tetragonal ScRhPtSn (space group I-4m2) by DFT (PBEsol) -> DOS within ~0.2 eV of EF 0.370 states/eV per atom, Fermi-surface average of vF 3.036 10⁵ m/s, Hill shear modulus 62.70 GPa, isotropic Young's modulus in the Voigt–Reuss–Hill (VRH) scheme 167.7 GPa, C11 219.5 GPa, C12 136.0 GPa
hexagonal AgCu (space group P63/mmc), at the lattice parameters of SnCu by SCAN -> DOS within ~0.2 eV of EF 0.283 states/eV per atom, Fermi-surface average of vF 8.601 10⁵ m/s
V2Mo3 (space group R-3m) by hybrid DFT (HSE06) -> DOS within ~0.2 eV of EF 0.473 states/eV per atom, Hill shear modulus 89.27 GPa, isotropic Young's modulus in the Voigt–Reuss–Hill (VRH) scheme 239.9 GPa, C11 385.6 GPa, C12 175.8 GPa, C13 225.1 GPa
In5AsSb4 (space group R3m) by DFT (r2SCAN) -> DOS within ~0.2 eV of EF 0.035 states/eV per atom
GeNb2GaSb2 (space group P-4m2) by DFT (PBEsol) -> DOS within ~0.2 eV of EF 0.329 states/eV per atom, Hill shear modulus 99.05 GPa, isotropic Young's modulus in the Voigt–Reuss–Hill (VRH) scheme 239.3 GPa, C11 227.7 GPa, C12 94.54 GPa, C13 79.59 GPa
B11 TiCu, ε_biax = +2.4% in the (100) plane by r2SCAN+D3(BJ)-ATM -> DOS within ~0.2 eV of EF 0.586 states/eV per atom, Fermi-surface average of vF 3.972 10⁵ m/s, strain energy per atom 8.650 meV atom⁻¹, average in-plane stress (σxx + σyy)/2 (tensile > 0) 4.004 GPa
Ti2Si (space group P4/nmm) by DFT (PBEsol) -> DOS within ~0.2 eV of EF 0.873 states/eV per atom, free-carrier plasma energy averaged over all directions 3.564 eV, in-plane Drude plasma frequency 3.840 eV, intraband plasma energy for polarisation parallel to the c axis 2.935 eV, direction-averaged ρλ 12.74 10⁻¹⁶ Ω m², ab-plane ρ × λ 11.38 10⁻¹⁶ Ω m²
cubic InCu4Sn (space group F-43m) by DFT (PBEsol) -> DOS within ~0.2 eV of EF 0.234 states/eV per atom, free-carrier plasma energy averaged over all directions 6.215 eV, direction-averaged ρλ 13.24 10⁻¹⁶ Ω m²
hexagonal CrRh2 (space group P63/mmc), +2% (11-20) biaxial strain, out-of-plane dimension fixed by hybrid DFT (HSE06) -> DOS within ~0.2 eV of EF 0.563 states/eV per atom, strain energy per atom 19.75 meV atom⁻¹, average in-plane stress (σxx + σyy)/2 (tensile > 0) 11.63 GPa
SnGeAs2 (space group I-42d) by WC -> DOS within ~0.2 eV of EF 0.288 states/eV per atom
orthorhombic ordered Ta1.5Nb0.5Rh2In (space group Amm2) by DFT (r2SCAN) -> DOS within ~0.2 eV of EF 0.706 states/eV per atom
cubic ordered PdIn0.5Ga0.5 (space group Fm-3m) by DFT (PBEsol) -> DOS within ~0.2 eV of EF 0.371 states/eV per atom, Fermi-surface average of vF 8.848 10⁵ m/s, Hill shear modulus 18.84 GPa, isotropic Young's modulus in the Voigt–Reuss–Hill (VRH) scheme 54.15 GPa, C11 159.3 GPa, C12 134.2 GPa